At the GGA-PBEsol level, BaCu6As2 in P4/mmm shows a cell volume per atom of 16 Å^3/atom. According to r2SCAN+rVV10, GeLi in I41/a has a bulk modulus K of 46 GPa. According to r²SCAN, MgN3Ta2 in Immm has a magnetic moment per atom of 0.0 μB per atom. At the LDA against the same mixture relaxed again level, C16Lu7Nb8V in P-1 (compare: mixture) shows a LDA energy relative to the mixture of competing phases of 33 meV per atom. At the r²SCAN level, the (10-12) surface of Ho3P2Se in P-3m1 shows a r2SCAN molecular adsorption energy of NH3 of -1.06 eV. According to r²SCAN, lithium metathiogermanate in Cmc21 has a modulus of rigidity of 14 GPa and an E-modulus of 36 GPa. According to r2SCAN+rVV10, the (132) surface of Lu2Zr2O7 in C2/m has a γ_surf of 1.4 J m⁻². According to r²SCAN, MoRhSi in Pnma has a ρ of 9.01 g/cm³, a cohesion energy of 5.83 eV per atom and a DOS at the Fermi level of 0.249 per eV per atom. At the r²SCAN level, AuLaO2 in R-3m shows a cell volume per atom of 19 Å^3/atom. At the r²SCAN level, Ca7Mo4O19 in C2/m shows a magnetic moment per atom of 0.0 μB per atom. According to r²SCAN, KNa2NiO2 in I4/mmm has a calculated bandgap energy of 0.8 eV. According to r²SCAN, Al3Rh2Sr in P6/mmm has a heat of formation of -0.7 eV per atom. At the r2SCAN+rVV10 level, AgPd3S4 in P42/m shows a magnetic moment per atom of 0.0 μB per atom. According to PBE0, CsHf2O12Sb3 in R-3c has a heat of formation of -2.1 eV per atom. At the r2SCAN+rVV10 level, As2SeS2 in P21/c shows a calculated bandgap energy of 1.9 eV. As measured, As2SeS2 (amorphous) has an optical gap of 1.79 eV (298 K, photon energy where absorption coefficient is about 8 cm-1, optical transmission). According to r2SCAN+rVV10, Ag2HgSe2 in P21/c has a modulus of rigidity of 13 GPa and an E-modulus of 37 GPa.